Simulation summary

| crystal | symmetry | case | experiment | method | remark | electron affinity [eV] |
|---|---|---|---|---|---|---|
| trigonal ScAgP2S6 | P-31c, No. 163 | isolated sheet, 2 ML | - | HSE06 hybrid DFT | - | 3.74 |
| ScGaN2 | R-3m | (11-20) surface, 6.2 Å film | - | DFT (PBEsol) | - | 3.01 |
| BiSb3Se2Te4 | - | isolated sheet | - | DFT (PBE) | - | 4.31 |
| tetragonal MgPbO2 (100) | P4/nmm, No. 129 | film 9.6 angstroms in thickness | - | DFT (PBE) | - | 3.53 |
| cubic C (111) | Fd-3m, No. 227 | H-terminated 16.5 Å slab | - | DFT (PBE) | - | 0.83 |
| WS2 | - | isolated sheet | - | HSE06 hybrid DFT | - | 3.61 |
| HfSiO4 | Cmmm | (010) surface, 13.0 Å film | - | HSE06@PBE | - | 5.12 |
| CuPt-type InGaP2 (11-20) | - | film 4.1 angstroms in thickness | - | DFT (PBEsol) | - | 3.71 |
| orthorhombic In2O3 (100) | Pbcn, No. 60 | film 8.0 angstroms in thickness | In2O3 (Ia-3): electron affinity = 4.5 eV | vdW-DF-C09 | - | 4.70 |
| monoclinic YScO3 (010) | P21/m, No. 11 | film 7.5 angstroms in thickness | - | HSE06 hybrid DFT | - | 1.21 |
| trigonal WSTe | P-3m1, No. 164 | isolated sheet, 2 ML | - | PW91 | - | 4.72 |
| HfSTe | - | isolated sheet, in-plane strain εxx = εyy = +2.4% | - | DFT (PBE) | - | 4.57 |
| tetragonal Pb4CdTe5 (110) | I4/m, No. 87 | film 21.2 angstroms in thickness | - | DFT (PBEsol) | - | 4.13 |
| CaAl2Si2 | P-3m1 | (11-20) surface, 8.3 Å film | - | PBE+D4 | - | 3.50 |
| r-BN | R3m | sheet, 2 layers | BN (cubic, F-43m): electron affinity = -0.3 eV | DFT-LDA | doubtful | 1.68 |
| rock-salt CsCl | Fm-3m | (001) surface, 3.5 Å film | - | DFT (PBE) | - | 1.23 |